According to GGA-PBEsol, LaYAuPd (space group F-43m, no. 216) (in the LaYIrPd lattice) has a calculated band gap of 0.00 eV.

At the HSE level, ZrSiP2 (space group Pm, no. 6) shows an E_f of -0.87 eV per atom.